Compound  Symmetry  Case  Functional  Result
SiC  P63mc  recoiling Si atom, 4H polytype, on one of the polytype's inequivalent sites, bonded to 4 C, 192-atom cell at 0 K, kicked about 3° off [000-1], 68° from pointing at a bonded neighbour, on a line that passes 0.2 Å from the C atom 3.1 Å ahead  r2SCAN molecular dynamics  greatest kinetic energy of any other atom (after a recoil of 11.9 eV) 1.6 eV; greatest kinetic energy of any other atom (after a recoil of 14.3 eV) 1.7 eV; greatest kinetic energy of any other atom (after a recoil of 17.2 eV) 2.4 eV; greatest kinetic energy of any other atom (after a recoil of 20.6 eV) 3.7 eV; greatest kinetic energy of any other atom (after a recoil of 24.8 eV) 5.2 eV; greatest kinetic energy of any other atom (after a recoil of 29.7 eV) 7.6 eV
WSe2  -  recoiling Se atom, 2H polytype, bonded to 3 W, 150-atom cell at 0 K, at r2SCAN+rVV10's lattice, kicked along [-1 0.24 0.76 0.03], 38° from pointing at a bonded neighbour, on a line that passes 1.0 Å from the Se atom 3.1 Å ahead  r2SCAN molecular dynamics  greatest kinetic energy of any other atom (after a recoil of 6.91 eV) 1.1 eV; greatest kinetic energy of any other atom (after a recoil of 11.9 eV) 1.8 eV; greatest kinetic energy of any other atom (after a recoil of 14.3 eV) 2.1 eV; greatest kinetic energy of any other atom (after a recoil of 17.2 eV) 2.4 eV; greatest kinetic energy of any other atom (after a recoil of 20.6 eV) 3.3 eV; greatest kinetic energy of any other atom (after a recoil of 24.8 eV) 5.2 eV
AlN  P63mc  recoiling Al atom, wurtzite structure, bonded to 4 N, 192-atom cell at 0 K, kicked along [-0.73 1 -0.27 -0.28], 43° from pointing at a bonded neighbour, on a line that passes 1.0 Å from the N atom 3.5 Å ahead  r2SCAN molecular dynamics  greatest kinetic energy of any other atom (after a recoil of 11.9 eV) 1.9 eV; greatest kinetic energy of any other atom (after a recoil of 14.3 eV) 2.1 eV; greatest kinetic energy of any other atom (after a recoil of 17.2 eV) 2.6 eV; greatest kinetic energy of any other atom (after a recoil of 20.6 eV) 2.8 eV; greatest kinetic energy of any other atom (after a recoil of 24.8 eV) 2.9 eV; greatest kinetic energy of any other atom (after a recoil of 29.7 eV) 4.4 eV
BN  -  recoiling N atom, hexagonal BN structure, bonded to 3 B, 192-atom cell at 0 K, at r2SCAN+rVV10's lattice, kicked about 3° off [10-10], 57° from pointing at a bonded neighbour, on a line that passes 0.1 Å from the B atom 2.9 Å ahead  r2SCAN molecular dynamics  greatest kinetic energy of any other atom (after a recoil of 32.6 eV) 2.5 eV; greatest kinetic energy of any other atom (after a recoil of 35.7 eV) 3.5 eV
HfO2  -  recoiling O atom, monoclinic baddeleyite structure, axes a < b < c, β = 99°, bonded to 3 Hf, 192-atom cell at 0 K, kicked along [1 -0.98 0.34], 17° from pointing at a bonded neighbour, on a line that passes 0.6 Å from the Hf atom 2.0 Å ahead  r2SCAN molecular dynamics  greatest kinetic energy of any other atom (after a recoil of 11.9 eV) 1.9 eV; greatest kinetic energy of any other atom (after a recoil of 14.3 eV) 2.3 eV; greatest kinetic energy of any other atom (after a recoil of 17.2 eV) 2.9 eV; greatest kinetic energy of any other atom (after a recoil of 20.6 eV) 3.5 eV; greatest kinetic energy of any other atom (after a recoil of 24.8 eV) 4.3 eV; greatest kinetic energy of any other atom (after a recoil of 29.7 eV) 5.2 eV
GaN  P63mc  recoiling N atom, wurtzite structure, bonded to 4 Ga, 192-atom cell at 0 K, kicked along [0.11 0.08 -0.19 -1], 10° from pointing at a bonded neighbour, on a line that passes 0.3 Å from the Ga atom 1.9 Å ahead  r2SCAN molecular dynamics  greatest kinetic energy of any other atom (after a recoil of 11.9 eV) 3.9 eV; greatest kinetic energy of any other atom (after a recoil of 14.3 eV) 4.9 eV; greatest kinetic energy of any other atom (after a recoil of 17.2 eV) 6.0 eV; greatest kinetic energy of any other atom (after a recoil of 20.6 eV) 7.4 eV; greatest kinetic energy of any other atom (after a recoil of 24.8 eV) 9.1 eV; greatest kinetic energy of any other atom (after a recoil of 29.7 eV) 11.2 eV